Compound; System; Functional; Mean length of the Zn atom's bonds to the host (in the top atomic layer) [Å]; Mean length of the Zn atom's bonds to the host (in the second atomic layer) [Å]; Mean length of the Zn atom's bonds to the host (in the third atomic layer) [Å]; Mean length of the Zn atom's bonds to the host (in the fourth atomic layer) [Å]; Mean length of the Zn atom's bonds to the host (in the fifth atomic layer) [Å]
bare GaN(11-20); neutral Zn atom on Ga's site, surface cell area 1.14 nm²; r2SCAN+rVV10; 1.94; 2.00; 2.02; 2.01; 2.01